{"formula": "Sr₄Te₃", "sg": "R-3m", "xc": "PBEsol", "elastic constant C44 [GPa]": 15.24, "Poisson's ratio (Hill average)": 0.275, "longitudinal speed of sound in a polycrystal [km/s]": 3.254, "transverse speed of sound in a polycrystal [km/s]": 1.813, "elastic Debye temperature [K]": 176.4}
{"formula": "AlB₄N₃As₂", "sg": "R3m", "xc": "PET-MAD-S 1.6 (machine-learned potential)", "elastic constant C44 [GPa]": 85.50, "Poisson's ratio (Hill average)": 0.348, "longitudinal speed of sound in a polycrystal [km/s]": 7.914, "transverse speed of sound in a polycrystal [km/s]": 3.816, "elastic Debye temperature [K]": 593.0}